Calculated properties

- Sc7ZrO4 (R3m): r²SCAN density ρ 4.17 g/cm³, energy of cohesion 5.80 eV per atom, total DOS at the Fermi energy 0.346 per eV per atom
- hexagonal Re₂RuOs (P-6m2): Meep, on r2SCAN dense-line contrast of the mask 90.3 %, mask's best-focus shift between two pitches 12.3 nm
- tetragonal Li₅AgTa₂Te₈ (I-4m2), temperature: 300: HSE06 component of the lattice thermal conductivity tensor along c at 300 K (DFT-HSE06, BTE) 1.17 W m⁻¹ K⁻¹
- tetragonal TaW₈ (I4/mmm): r²SCAN density ρ 18.91 g/cm³, energy relative to competing phases 0 meV atom⁻¹, energy of cohesion 8.02 eV per atom, total DOS at the Fermi energy 0.35 per eV per atom
- π-yttrium borate(31-1) surface: r²SCAN surface energy per unit area 0.9 J/m2
- tetragonal beryllium telluride(110) surface (P4₂/mnm): r²SCAN surface energy per unit area 0.3 J/m2
- orthorhombic silver zinc tin sulfide (C222₁): HSE06 computed electronic band gap 1.8 eV
- orthorhombic germanium monoselenide (Cmc2₁): r2SCAN+D4 density ρ 5.20 g/cm³, energy relative to competing phases 25 meV atom⁻¹; vs experiment: GeSe (orthorhombic, Pnma): density = 5.52 g/cm³
- tetragonal molybdenum oxide tetrafluoride (P4/n): r²SCAN density ρ 3.62 g/cm³, energy relative to competing phases 8 meV atom⁻¹, energy of cohesion 4.61 eV per atom
- tetragonal Ba₂BiH₂ (I4/mmm): r2SCAN+rVV10 heat of formation -0.8 eV per atom
- rhombohedral Ti₆Fe₇ (R-3), double counting: fixed, bands: r2scan, kelvin: 600: r2SCAN+DMFT at 600 K with a fixed double counting (remark: with mostly assumed scattering) DMFT power factor in the paramagnetic state at 600 K 2.3 μW/(cm K²), κel (DMFT, PM phase, T = 600 K) 14.5 W m⁻¹ K⁻¹
- TiO (P-62m): r2SCAN+U bulk modulus B 191 GPa
- tetragonal LiMgMn₂GeAs (P4mm): PBEsol bulk modulus B 85 GPa
- rhombohedral zinc orthovanadate (R-3m): HSE06 mean atomic volume 11 Å3/atom
- monoclinic NaAg₅Si₃O₉ (P2₁/c): HSE06 computed electronic band gap 2.6 eV
- 2H-MoTe2 (P63/mmc): phonons at Γ and the response to a field (r2SCAN+rVV10) DC dielectric constant specified in the AMSET settings 16.6, effective polar phonon frequency in energy units 32 meV
- orthorhombic Sr₂Rh₃Ir₂B₄ (Fmmm): r²SCAN mean atomic volume 14 Å3/atom
- triclinic nitrogen(III) fluoride (P-1): HSE06 computed lowest direct bandgap 8.88 eV
- triclinic VW₂Se₂S₂ (P-1): r2SCAN+rVV10 bulk modulus B 101 GPa
- rhombohedral Y₃Zn₂Al₂Si₄As (R3m): r²SCAN density ρ 4.29 g/cm³, energy relative to competing phases 24 meV atom⁻¹, energy of cohesion 4.32 eV per atom, total DOS at the Fermi energy 0.16 per eV per atom
- MgPtO3 (R3c): r²SCAN density ρ 8.46 g/cm³, energy relative to competing phases 21 meV atom⁻¹, energy of cohesion 4.76 eV per atom
- orthorhombic Ge₂Si (Cmcm): r²SCAN bulk modulus B 71 GPa
- monoclinic Y₄C₇ (P2₁/c): r²SCAN G 66 GPa, modulus of elasticity in tension 167 GPa
- hexagonal Y₂Ir₃Cu (P6₃/mmc): Meep, on r2SCAN dense-line contrast of the mask 94.6 %, mask's best-focus shift between two pitches 7.5 nm